Simulation summary

Calculations on Sc₄SbBi₃ (space group P2/c) with DFT-LDA (remark: doubtful: it includes the strain energy of another functional's geometry) yield an enthalpy of formation of -0.79 eV atom⁻¹. With PET-OMat-S (machine-learned potential), we obtain for V_{Pd} (q = 0) (site 3 of 4) in PtPd₉Au₂ (space group P4/mmm) (supercell size: 24 atoms, reference: pure elements) a defect formation enthalpy ΔHf of 0.98 eV. Calculations on Hf₆NO(11-20) surface (space group R-3) (11.0 Å thick) with HISS yield a calculated band-gap energy of 0.00 eV. With DFT (PBEsol), we obtain for CuAu-type NbIr a DOS within ~0.4 eV of EF of 0.828 states/eV per atom.